Computed values

LuBiTa2Se8 (Cm, monoclinic)
functional: PBE
ρ_calc: 6.539 g/cm3
mean nearest-neighbour (NN) spacing: 2.561 Å
unit-cell parameter a: 19.23 Å
b-axis lattice constant: 5.131 Å
c lattice constant: 7.095 Å
cell angle beta (conventional cell): 92.08 °